Simulation summary

Crystal; Space group; System; Functional; Result; measured
Cu2MgSiSe2Te2; C2; -; PET-MAD-S 1.6 (machine-learned potential); energy of formation -0.49 eV per atom; -
TiAs2O6F2; P-3m1; -; HSE06+D3; volume 14.2 Å³ per atom; -
t-ZrO2; -; at 5 GPa; DFT-PBEsol; calculated band gap 3.97 eV; ZrO2 (tetragonal, P42/nmc) at ambient pressure: band gap 5.8 eV
half-Heusler MgPtSn; -; -; PET-MAD-S 1.6 (machine-learned potential); "shear modulus (Hill average) 21.60 GPa; Young's modulus (Hill average) 59.85 GPa; elastic constant C11 121.7 GPa; elastic constant C12 69.44 GPa; elastic constant C44 19.01 GPa; Poisson's ratio (Hill average) 0.385"; -
BeInAlSe3S; P1; -; mBEEF; mean electron mass 0.24 electron masses; -
ordered Sc0.5Ga0.5N; R-3m; uniaxial strain ε = +1% along [0001]; r2SCAN+rVV10; volume 10.4 Å³ per atom; -
Hg2SeS; C2/m; -; DFT-r2SCAN; "density 8.513 g/cm³; mean distance to the nearest neighbour 2.500 Å; lattice constant a 14.07 Å; lattice constant b 3.991 Å; lattice constant c 7.539 Å; β of the conventional cell 109.2 °"; -
monoclinic LaNbO4; -; biaxially strained by -2.4% in the (001) plane; DFT-PBEsol; static permittivity 22.2; unstrained LaNbO4 (C2/c): static permittivity 19.3 (ceramic, at microwave frequency)